formula; theory; interfacial energy σ [J/m^2]
nickel disilicide/diamond(110); r2SCAN; 3.64
VSi2 on InP(001); r2SCAN; 1.52